Relaxed structures from a DFT study of SiCl2F adsorbed on Si/Ti-terminated Ti5Si3(0001)

They can include metastable forms and reference structures, such as a clean host or a free molecule. Learned potentials proposed many of the starting structures, and made any amorphous part.

A slab (Cl2FSi37Ti54, net moment 2.8 μB), relaxed in rev-vdW-DF2 with the first 48 atoms held:
94
Lattice="12.894 0 0 -6.447 11.1665 0 0 0 22.5" pbc="T T F"
Si 6.447 0.807 6
Si 2.525 1.458 6
Si 10.369 1.458 6
Ti 0 1.858 6
Ti 4.838 2.793 6
Ti 8.056 2.793 6
Si 0 4.529 6
Si 3.922 5.18 6
Si 8.972 5.18 6
Ti 6.447 5.58 6
Ti -1.609 6.515 6
Ti 1.609 6.515 6
Si 6.447 8.251 6
Si -2.525 8.902 6
Si 2.525 8.902 6
Ti 0 9.303 6
Ti -4.838 10.237 6
Ti 4.838 10.237 6
Ti 4.298 0 7.276
Ti 8.596 0 7.276
Ti -2.149 3.722 7.276
Ti 2.149 3.722 7.276
Ti -4.298 7.444 7.276
Ti 4.298 7.444 7.276
Ti 1.609 0.929 8.552
Ti 11.285 0.929 8.552
Ti 6.447 1.864 8.552
Si 3.922 2.264 8.552
Si 8.972 2.264 8.552
Si 0 2.915 8.552
Ti 4.838 4.651 8.552
Ti 8.056 4.651 8.552
Ti 0 5.586 8.552
Si -2.525 5.987 8.552
Si 2.525 5.987 8.552
Si 6.447 6.637 8.552
Ti -1.609 8.373 8.552
Ti 1.609 8.373 8.552
Ti 6.447 9.308 8.552
Si -3.922 9.709 8.552
Si 3.922 9.709 8.552
Si 0 10.36 8.552
Ti 4.298 0 9.829
Ti 8.596 0 9.829
Ti -2.149 3.722 9.829
Ti 2.149 3.722 9.829
Ti -4.298 7.444 9.829
Ti 4.298 7.444 9.829
Ti 0.002 1.824 11.044
Ti -4.866 10.257 11.043
Ti 4.874 10.259 11.046
Si 6.445 0.778 11.08
Si 2.555 1.475 11.097
Si 10.339 1.476 11.131
Ti 4.866 2.81 11.076
Ti 8.021 2.812 11.071
Si -0.001 4.484 11.115
Si 3.895 5.193 11.081
Si 8.995 5.193 11.079
Ti 6.445 5.542 11.073
Ti -1.583 6.531 11.086
Ti 1.582 6.533 11.085
Si 6.447 8.218 11.13
Si -2.565 8.925 11.116
Si 2.57 8.928 11.121
Ti 0.001 9.27 11.087
Ti 4.316 0.017 12.535
Ti 8.567 0.02 12.535
Ti 2.171 3.727 12.535
Ti 10.717 3.736 12.536
Ti 4.304 7.411 12.535
Ti 8.592 7.412 12.536
Ti 1.607 0.928 13.48
Ti 6.438 1.843 13.465
Ti 4.813 4.655 13.466
Ti 8.08 4.664 13.466
Ti -0.001 5.589 13.476
Ti -1.609 8.371 13.476
Ti 1.604 8.37 13.479
Ti 11.248 0.948 13.59
Si -0.001 2.911 13.577
Ti 6.445 9.268 13.591
Si -3.927 9.71 13.575
Si 3.919 9.707 13.56
Si 3.954 2.282 13.678
Si 8.916 2.295 13.663
Si -2.49 6.007 13.7
Si 2.489 6.003 13.692
Si 6.446 6.572 13.667
Si -0.004 10.319 13.696
Si 0.015 0.01 15.359
F 1.272 0.735 16.124
Cl 11.193 0.961 16.238
Cl 6.43 9.213 16.238

A slab (Cl2FSi37Ti54, net moment 1.9 μB), relaxed in rev-vdW-DF2 with the first 48 atoms held:
94
Lattice="12.894 0 0 -6.447 11.1665 0 0 0 22.5" pbc="T T F"
Si 6.447 0.807 6
Si 2.525 1.458 6
Si 10.369 1.458 6
Ti 0 1.858 6
Ti 4.838 2.793 6
Ti 8.056 2.793 6
Si 0 4.529 6
Si 3.922 5.18 6
Si 8.972 5.18 6
Ti 6.447 5.58 6
Ti -1.609 6.515 6
Ti 1.609 6.515 6
Si 6.447 8.251 6
Si -2.525 8.902 6
Si 2.525 8.902 6
Ti 0 9.303 6
Ti -4.838 10.237 6
Ti 4.838 10.237 6
Ti 4.298 0 7.276
Ti 8.596 0 7.276
Ti -2.149 3.722 7.276
Ti 2.149 3.722 7.276
Ti -4.298 7.444 7.276
Ti 4.298 7.444 7.276
Ti 1.609 0.929 8.552
Ti 11.285 0.929 8.552
Ti 6.447 1.864 8.552
Si 3.922 2.264 8.552
Si 8.972 2.264 8.552
Si 0 2.915 8.552
Ti 4.838 4.651 8.552
Ti 8.056 4.651 8.552
Ti 0 5.586 8.552
Si -2.525 5.987 8.552
Si 2.525 5.987 8.552
Si 6.447 6.637 8.552
Ti -1.609 8.373 8.552
Ti 1.609 8.373 8.552
Ti 6.447 9.308 8.552
Si -3.922 9.709 8.552
Si 3.922 9.709 8.552
Si 0 10.36 8.552
Ti 4.298 0 9.829
Ti 8.596 0 9.829
Ti -2.149 3.722 9.829
Ti 2.149 3.722 9.829
Ti -4.298 7.444 9.829
Ti 4.298 7.444 9.829
Ti 8.016 2.813 11.046
Ti 4.888 10.269 11.017
Si 6.444 0.765 11.11
Si 2.549 1.479 11.09
Ti 0 1.828 11.091
Ti 4.868 2.804 11.092
Si 0.002 4.5 11.09
Si 3.89 5.19 11.088
Si 8.999 5.199 11.09
Ti 6.445 5.552 11.084
Ti -1.59 6.529 11.069
Ti 1.581 6.54 11.096
Si 6.453 8.218 11.082
Si -2.554 8.921 11.09
Ti 0.007 9.263 11.056
Ti -4.856 10.252 11.065
Si 10.338 1.484 11.158
Si 2.575 8.93 11.179
Ti 4.274 0.025 12.528
Ti 8.594 0.021 12.535
Ti -2.13 3.743 12.533
Ti 2.14 3.728 12.544
Ti 4.322 7.392 12.521
Ti 8.59 7.446 12.534
Ti -1.583 8.344 13.445
Ti 6.484 9.344 13.44
Si 4.014 9.695 13.431
Ti 1.602 0.917 13.463
Ti 6.422 1.856 13.522
Si 8.912 2.356 13.539
Ti 4.83 4.672 13.48
Ti 8.045 4.687 13.465
Ti -0.009 5.6 13.468
Si -0.044 10.317 13.534
Ti 11.216 0.959 13.694
Si 3.94 2.301 13.684
Si -0.001 2.877 13.676
Si -2.508 6.005 13.665
Si 2.485 6.01 13.68
Si 6.452 6.622 13.691
Ti 1.691 8.431 13.709
Si -3.922 9.718 13.655
Si 2.165 11.154 14.968
F 7.587 0.755 15.997
Cl 10.506 0.688 16.077
Cl 2.054 9.151 16.082

A slab (Cl2FSi37Ti54, net moment 2.2 μB), relaxed in rev-vdW-DF2 with the first 48 atoms held:
94
Lattice="12.894 0 0 -6.447 11.1665 0 0 0 22.5" pbc="T T F"
Si 6.447 0.807 6
Si 2.525 1.458 6
Si 10.369 1.458 6
Ti 0 1.858 6
Ti 4.838 2.793 6
Ti 8.056 2.793 6
Si 0 4.529 6
Si 3.922 5.18 6
Si 8.972 5.18 6
Ti 6.447 5.58 6
Ti -1.609 6.515 6
Ti 1.609 6.515 6
Si 6.447 8.251 6
Si -2.525 8.902 6
Si 2.525 8.902 6
Ti 0 9.303 6
Ti -4.838 10.237 6
Ti 4.838 10.237 6
Ti 4.298 0 7.276
Ti 8.596 0 7.276
Ti -2.149 3.722 7.276
Ti 2.149 3.722 7.276
Ti -4.298 7.444 7.276
Ti 4.298 7.444 7.276
Ti 1.609 0.929 8.552
Ti 11.285 0.929 8.552
Ti 6.447 1.864 8.552
Si 3.922 2.264 8.552
Si 8.972 2.264 8.552
Si 0 2.915 8.552
Ti 4.838 4.651 8.552
Ti 8.056 4.651 8.552
Ti 0 5.586 8.552
Si -2.525 5.987 8.552
Si 2.525 5.987 8.552
Si 6.447 6.637 8.552
Ti -1.609 8.373 8.552
Ti 1.609 8.373 8.552
Ti 6.447 9.308 8.552
Si -3.922 9.709 8.552
Si 3.922 9.709 8.552
Si 0 10.36 8.552
Ti 4.298 0 9.829
Ti 8.596 0 9.829
Ti -2.149 3.722 9.829
Ti 2.149 3.722 9.829
Ti -4.298 7.444 9.829
Ti 4.298 7.444 9.829
Ti -1.581 6.535 11.045
Ti 1.573 6.537 11.045
Ti -0.002 9.268 11.044
Si 6.447 0.762 11.115
Si 2.551 1.47 11.08
Si 10.345 1.472 11.08
Ti 0.001 1.819 11.073
Ti 4.865 2.811 11.087
Ti 8.03 2.808 11.085
Si -0.001 4.496 11.13
Si 3.877 5.206 11.121
Si 9.011 5.202 11.115
Ti 6.446 5.548 11.086
Si 6.449 8.222 11.08
Si -2.556 8.92 11.099
Si 2.554 8.919 11.129
Ti -4.867 10.254 11.074
Ti 4.872 10.256 11.073
Ti 4.275 0.009 12.536
Ti 8.625 0.011 12.536
Ti 2.145 3.687 12.535
Ti 10.749 3.692 12.535
Ti 4.326 7.466 12.535
Ti 8.577 7.459 12.536
Ti 1.633 0.932 13.465
Ti 11.26 0.943 13.467
Ti 6.449 1.866 13.476
Ti 4.842 4.649 13.479
Ti 8.056 4.649 13.476
Ti -1.609 8.374 13.484
Ti 6.456 9.286 13.465
Ti 0.003 5.547 13.588
Si -2.52 5.988 13.576
Si 2.529 5.984 13.558
Ti 1.645 8.391 13.588
Si 0 10.355 13.577
Si 3.959 2.282 13.697
Si 8.937 2.284 13.697
Si 0.002 2.851 13.667
Si 6.45 6.596 13.696
Si -3.954 9.727 13.674
Si 3.979 9.74 13.667
Si -0.018 7.455 15.358
F -1.278 8.182 16.117
Cl 0.01 5.495 16.24
Cl 1.695 8.408 16.241
